Computed values

1. clean Si(001)-2×1, calculated in a cell of four dimers, neutral Pb atom on Si's site, 1.18 nm² cell: RPBE//r2SCAN+rVV10 (remark: r2SCAN+rVV10 missed its lab check) segregation energy from the ninth to the sixth atomic layer, negative if favourable -0.04 eV